Simulation summary

hybrid DFT (HSE06) run on MnReIr8 (space group P4/m), spins up-up-down finished: largest on-site spin moment = 3.909 Bohr magnetons
DFT (PBEsol) run on NpNi2Si2 (space group I4/mmm, tetragonal), +0.75% biaxial strain in the (110) plane (remark: doubtful: the result may have an error that comes from the set-up or the analysis) finished: largest on-site spin moment = 3.232 Bohr magnetons